First-principles data

SiO2 on Si(111), Si atom (bonded to 4 O at 1.61 to 1.63 Å; 3.4 Å from the defect's centre; 1.7 Å into the amorphous SiO2 from the interface) at interstitial H (charge -1; 2.4 Å into the amorphous SiO2 from the interface) in a stack by HSE06 (remark: one small model of the interface; a bond of the stack has broken) -> net charge on Si from ground-state IAO population analysis 1.82 e
SiO2-on-Si3N4 structure, Si atom (bonded to 1 O at 1.63 Å and 3 N at 1.72 to 1.80 Å; bonded to the added O; 3.1 Å into the amorphous Si3N4 from the interface) at interstitial O (charge +1; spin moment 1 μB; 2.9 Å into the amorphous Si3N4 from the interface) in a stack by HSE06 (remark: one small model of the interface; atoms move off their sites) -> net charge on Si from ground-state IAO population analysis 1.56 e